First-principles data

wurtzite aluminium nitride (P6_3mc), neutral native N interstitial, 48-atom cell, Al-rich by PET-OMat-S (machine-learned potential) -> energy of formation 7.43 eV
MgCd4S4Te(100) surface (I-4m2), 6.4 Å film by PBE -> average nearest-neighbor distance ⟨dNN⟩ 2.527 Å, vertical distance between the film's topmost and bottommost nuclei 5.085 Å, smallest interatomic separation 2.409 Å
MnNi2In (Fm-3m) by PBE -> lattice constant a 6.063 Å, density ρ 8.559 g/cm3, average nearest-neighbor distance ⟨dNN⟩ 2.625 Å, average distance from Mn to its 8 nearest neighbors 2.625 Å [experiment: a = 6.071 Å (L2_1, X-ray diffraction)]
TiVGe2Si2(110) surface (F222), 4.2 Å film by r2SCAN (remark: doubtful: it includes the strain energy of another functional's geometry) -> specific surface energy 1.33 J/m2
SnSi4 (Cm), neutral Si-site vacancy (site 7 of 8), 30-atom cell, Si-rich by PBEsol (remark: doubtful) -> energy of formation 1.49 eV
Sn2Sb2Se5 (Cm), (010) surface, 8.9 Å film by r2SCAN -> theoretical direct band gap 0.345 eV
ZnCd3P8 (C222) by PET-OMAD-S (machine-learned potential) -> compression modulus 53 GPa
gray elemental selenium, neutral vacancy, 27-atom cell, from the pure elements by PBE -> energy of formation 1.14 eV
ScH2Cl(11-20) surface (P6/mmm), 7.1 Å film by PBE -> specific surface energy 0.41 J/m2
Mg2TiGeO6 (R3), neutral Ge-on-Mg antisite (site 2 of 2), 40-atom cell, from the pure elements by r2SCAN -> energy of formation 5.57 eV
2H-WSSe (P63mc), sheet, 2 layers by rev-vdW-DF2 (remark: doubtful) -> electron effective mass 0.62 m0
Fe2PtCo(110) surface (Pmmm), 6.3 Å film by PBEsol -> density of states N(E) averaged over approximately EF ± 0.2 eV 0.813 states/eV per atom, maximum atom-resolved spin moment 2.928 μB
B2 ruthenium monoaluminide by PBE -> formation energy -0.65 eV per atom [experiment: formation enthalpy = -120 kJ/mol, or -0.64 eV/atom]
B4P3N (P-43m) by SevenNet-l3i5 (machine-learned potential) -> compression modulus 158 GPa
hexagonal dinickel phosphide by LDA -> density of states N(E) averaged over approximately EF ± 0.4 eV 0.556 states/eV per atom
hcp hafnium metal(10-10) surface, 11.0 Å film by PBEsol -> average nearest-neighbor distance ⟨dNN⟩ 3.063 Å, vertical distance between the film's topmost and bottommost nuclei 8.937 Å, smallest interatomic separation 3.056 Å
CuGaS2 (copper thiogallate) (R-3m), neutral interstitial O atom, 28-atom cell, from the pure elements by PBEsol -> energy of formation -0.95 eV
In2Sc3GaN6 (Cm) by PBEsol -> electron effective mass 0.33 m0
SrAg2(110) surface (Imma), 8.2 Å film by PET-OMAD-S (machine-learned potential) -> specific surface energy 0.79 J/m2
NbWCN (P3m1), (11-20) surface, 5.8 Å film by PET-OMat-S (machine-learned potential) -> specific surface energy 2.94 J/m2
BNbO4 (I41/amd), (110) surface, 4.4 Å film by PBEsol -> ionization potential (IP) 7.84 eV
rock-salt niobium(IV) carbide(001) surface, 11.1 Å film by MEAM (force field) -> specific surface energy 2.47 J/m2 [experiment: NbC (Fm-3m): mean surface energy = 2.35 J/m²]
SiGe (P3m1), Sb replacing Si (site 2 of 6), 1 in 18 by PBE -> theoretical widest DOS gap near the Fermi level EF 0.412 eV, theoretical HOMO-LUMO gap 0.000 eV [experiment: Si0.5Ge0.5 (alloy, amorphous): optical gap = 1.43 eV (film, hydrogenated a-Si,Ge:H, about 50 at.% Ge, magnetron sputtered, Tauc plot)]
AgBiO2 (R-3m) by PBE -> single-crystal elastic constant C44 9.24 GPa, polycrystalline Poisson's ratio ν (Hill average) 0.395, polycrystalline longitudinal sound velocity 3.853 km/s, shear sound speed (polycrystalline) 1.606 km/s, Debye temperature (elastic) 202.9 K